[TASK] W_Ga defect near the interface between amorphous HfO2 and the amorphous InGa3Zn2O8 beneath it, d_int = 5.8 Å (in a-InGa3Zn2O8, from interface #1) (remark: one site in one model; the glass itself may hold the carrier; includes a wider rearrangement of the stack; the same calculation in HSE06 missed its lab check): E_t − E_v (+3/+2), a-InGa3Zn2O8 = 2.36 eV
[HISS] O vacancy in the vicinity of the a-InGa3Zn2O8/a-Al2O3 interface, 6.5 Å from interface 2 in a-InGa3Zn2O8, coordinated by 1 Ga, 2 In and 1 Zn (remark: one site in one model; a metastable level in HSE06; the same calculation in HSE06 missed its lab check): E_t − E_v (+1/0), a-InGa3Zn2O8 = 2.60 eV